Simulation summary

Q: What does r2SCAN give for monoclinic Na3Fe2(PO4)3 [C2/c, No. 15]?
A: The formation enthalpy is -2.27 eV per atom.

Q: What does PBE give for tetragonal Zr2Ir5AlB2 [P4/mbm, No. 127]?
A: The formation enthalpy is -0.83 eV per atom.

Task: estimate the r2SCAN result for hexagonal TiTaN2 [P6_3/mmc, No. 194].
Answer: formation enthalpy -1.58 eV per atom

Q: What does r2SCAN give for Ba4Al3Si5 [P-6m2]?
A: The formation enthalpy is -0.46 eV per atom.

Q: What does r2SCAN+U give for rhombohedral Li4Mn3F12 [R-3, No. 148]?
A: The formation enthalpy is -2.94 eV per atom.

Task: estimate the r2SCAN+U result for LiNi2O4 [R-3m].
Answer: formation enthalpy -1.21 eV per atom

Q: What does r2SCAN+rVV10 give for rhombohedral YInSe2 [R-3m, No. 166]?
A: The formation enthalpy is -1.50 eV per atom.

Task: estimate the PBE result for tetragonal Ta4WNi2Os [P4mm, No. 99].
Answer: formation enthalpy -0.26 eV per atom

Task: estimate the r2SCAN result for orthorhombic GdYAu [Pnma, No. 62].
Answer: formation enthalpy -0.66 eV per atom

Q: What does r2SCAN+U give for monoclinic MnAl2O5 [C2/c, No. 15]?
A: The formation enthalpy is -2.80 eV per atom.

Task: estimate the r2SCAN result for orthorhombic Mn2CoSn2 [Ibam, No. 72].
Answer: formation enthalpy 0.01 eV per atom

Q: What does r2SCAN give for hexagonal TaFe3B2 [P6/mmm, No. 191]?
A: The formation enthalpy is -0.17 eV per atom.

Task: estimate the r2SCAN+U result for monoclinic LiCaNiF6 [C2/c, No. 15].
Answer: formation enthalpy -2.97 eV per atom

Task: estimate the r2SCAN result for rhombohedral CoMnF6 [R-3, No. 148].
Answer: formation enthalpy -2.54 eV per atom

Q: What does r2SCAN+rVV10 give for PbLuCuTe3 [Cmcm]?
A: The formation enthalpy is -0.80 eV per atom.

Task: estimate the r2SCAN+rVV10 result for monoclinic CsCu2IBr2 [P2_1/m, No. 11].
Answer: formation enthalpy -0.88 eV per atom

Q: What does r2SCAN+rVV10 give for OsOBr [P2/c]?
A: The formation enthalpy is -0.22 eV per atom.

Task: estimate the r2SCAN result for hexagonal LiYSn [P6_3/mmc, No. 194].
Answer: formation enthalpy -0.76 eV per atom

Q: What does r2SCAN+rVV10 give for KCa2Mg2As3 [R-3m]?
A: The formation enthalpy is -1.02 eV per atom.

Task: estimate the r2SCAN+rVV10 result for monoclinic Li2CdCl4 [Cm, No. 8].
Answer: formation enthalpy -1.80 eV per atom

Task: estimate the PBE result for orthorhombic TiMnFe2Sb2 [Pmm2, No. 25].
Answer: formation enthalpy 0.18 eV per atom

Q: What does r2SCAN give for monoclinic MnTcO4 [P2_1/c, No. 14]?
A: The formation enthalpy is -1.83 eV per atom.

Task: estimate the r2SCAN result for monoclinic Na2Ga3H11 [Pm, No. 6].
Answer: formation enthalpy -0.09 eV per atom

Q: What does r2SCAN give for rhombohedral MgRu4Sn3 [R-3m, No. 166]?
A: The formation enthalpy is -0.17 eV per atom.

Q: What does r2SCAN give for cubic SrZn2 [Fd-3m, No. 227]?
A: The formation enthalpy is -0.16 eV per atom.

Q: What does r2SCAN+rVV10 give for K2AgAu [Fm-3m]?
A: The formation enthalpy is -0.02 eV per atom.

Q: What does r2SCAN give for rhombohedral FeAlO3 [R3c, No. 161]?
A: The formation enthalpy is -2.46 eV per atom.

Task: estimate the r2SCAN result for Co8Si [I4/mmm].
Answer: formation enthalpy -0.05 eV per atom

Task: estimate the r2SCAN result for cubic BaNi3As3 [Pm-3n, No. 223].
Answer: formation enthalpy -0.56 eV per atom

Task: estimate the PBE result for hexagonal ErPtAl [P-62m, No. 189].
Answer: formation enthalpy -1.14 eV per atom

Task: estimate the r2SCAN+rVV10 result for rhombohedral LiBaBr3 [R-3c, No. 167].
Answer: formation enthalpy -2.18 eV per atom

Task: estimate the r2SCAN+rVV10 result for orthorhombic Hf2ON2 [Pnma, No. 62].
Answer: formation enthalpy -2.44 eV per atom